DFT results

| formula | case | theory | remark | result |
|---|---|---|---|---|
| the aqueous cleavage of the Si-O bond of Si(NHSiH3)(OSiH3)(OH)-OSiH3 (a cluster model of silicon oxynitride) by OH⁻ | 3 further explicit waters, etchant at 1 mol/L, associative path | ωB97M-V/SMD//B3LYP-D4 | this method missed its lab check | gas-phase electronic contribution to the activation free energy at 25 °C 14.4 kJ mol⁻¹; implicit-solvent correction to the activation free energy at 25 °C 26.3 kJ mol⁻¹; zero-point vibrational energy (ZPVE) contribution to the Gibbs energy of activation at 25 °C -2.1 kJ mol⁻¹; thermal enthalpy component of the free energy barrier at 25 °C -3.7 kJ mol⁻¹; entropic barrier −TΔS‡ at 25 °C 10.5 kJ mol⁻¹ |
| rutile-phase TiO2 | (111) epi film, 50% of full strain to WO2, SG C2/c, ideal rutile axes a ≤ b, single domain, 0 K, const. strain | r2SCAN+rVV10 with PBEsol's Born charges and ε∞ | this method missed its lab check; undoped rutile TiO2 comes out much too soft | orientationally averaged static dielectric constant 150; total (electronic + ionic) out-of-plane dielectric constant 164; a-axis static dielectric constant 108; b-axis static k value 108; c-axis static dielectric constant 233 |